{"compound": "rhombohedral HgIrRu3Sb9Te3", "space_group": "R3", "method": "QSGW with the vertex", "vertex-corrected QSGW band gap [eV]": 0.71, "minimum direct band gap from QSGW with vertex corrections [eV]": 0.71}
{"compound": "trigonal AlSc6B8O3", "space_group": "P-3m1", "system": "(01-16)-oriented surface", "method": "DFT-r2SCAN", "surface energy γ [J/m²]": 1.79}
{"compound": "hexagonal zinc telluride", "space_group": "P6_422", "system": "(10-13)-oriented surface", "method": "r2SCAN+rVV10", "surface energy γ [J/m²]": 0.47, "measured": "ZnTe (F-43m): surface energy = 0.56 J/m² ((110) face, fracture energy, fracture experiments)"}
{"compound": "SrZn2P2", "space_group": "P-3m1", "method": "DFT-r2SCAN", "r2SCAN high-frequency relative permittivity": 9.53}
{"compound": "tetragonal BiIr2TaScSb", "space_group": "I-4", "method": "DFT-r2SCAN", "total magnetic moment per atom [μB per atom]": 0.00}
{"compound": "hexagonal Mo3W3Cs2Se3S3", "space_group": "P-6", "method": "r2SCAN+rVV10", "formation energy from the elements [eV atom⁻¹]": -0.80}
{"compound": "monoclinic ordered SiTe0.5S0.5", "space_group": "P2_1", "system": "temperature: 300", "method": "Boltzmann equation in r2SCAN+rVV10", "BTE-calculated mean phonon thermal conductivity κ_ph at 300 K using the r²SCAN functional [W m⁻¹ K⁻¹]": 8.04, "minimum over directions of the lattice thermal conductivity κ_l at 300 K from r2SCAN Boltzmann transport [W m⁻¹ K⁻¹]": 1.03, "ratio of maximum to minimum directional lattice thermal conductivity at 300 K from the Boltzmann transport equation with the r2SCAN functional": 12.98, "⟨Γ/ω⟩ (phonon BTE, r2SCAN, 300 K) [%]": 0.93, "r2SCAN BTE coherent share of κ_lat at 300 K [%]": 0.79}
{"compound": "monoclinic nickel dichromate", "space_group": "P2_1/c", "method": "r2SCAN+U", "incompressibility [GPa]": 21}